{"compound": "Ti₂Ag", "space_group": "I4/mmm", "system": "Cd incorporated on the Ti sublattice (CdTi), 5.56% Cd", "method": "DFT-PBEsol", "DOS within ~0.4 eV of EF [states/eV per atom]": 0.795}
{"compound": "Sr₄YSe₅", "space_group": "I4/m", "system": "Zr incorporated on the Sr sublattice (ZrSr), 1 in 16", "method": "DFT-HSE06", "DOS within ~0.4 eV of EF [states/eV per atom]": 0.181}
{"compound": "Hf5Si3", "space_group": "P63/mcm", "system": "Sn substituting for Si, 1 in 18", "method": "DFT (LDA)", "DOS within ~0.4 eV of EF [states/eV per atom]": 0.508}
{"compound": "HfFe4Pt", "space_group": "F-43m", "method": "rSCAN", "DOS within ~0.4 eV of EF [states/eV per atom]": 0.704, "near-EF spin polarization [%]": -52.28, "largest on-site spin moment [μB]": 2.555}